Within LAK, rhombohedral CuLaO₃ ([11-20] axis strained by +2%, remaining dimensions unchanged) is found to have a computed VBM–CBM gap of 0.0 eV.